At the revTPSS level, the (010) surface of YSc4N5 (Immm) (4.6 Å film) shows an ionization potential of 3.15 eV.

According to DFT (LDA), the (11-20) surface of HfMoN2 (P-6m2) (4.4 Å film) (remark: doubtful: it includes the strain energy of another functional's geometry) has a surface energy of 2.85 J/m^2.

At the MACE-MPA-0 (machine-learned potential) level, MgCdS2O8 (Amm2, orthorhombic) shows a formation energy from the elements of -1.80 eV per atom.

According to DFT (LDA), the (100) face of In6Al (C2/m, monoclinic) (t_film = 5.8 Å) has an electronic density of states near the Fermi level (within about 0.2 eV) of 0.524 states/eV per atom.